Computed values

r2SCAN+rVV10 gives Tl6SeI5 (space group Cm) (closely spaced impurity pair) a closest separation of the Se atom pair of 2.421 Å.